Computed values

## Ca2SrAs2 [P-3m1, no. 164], bismuth replacing calcium (BiCa), 1 in 12
r2SCAN0 results
remark: doubtful
theoretical largest Eg near the Fermi energy: 1.011 eV
theoretical energy separation between the highest filled and lowest empty states: 1.011 eV
net spin magnetization integrated over the cell: 1 μB